First-principles data

In5PBi2Sb2 in R3m by PBEsol -> bulk modulus K 42 GPa
trigonal SrAlSnH in No. 156 by PBEsol -> bulk modulus K 44 GPa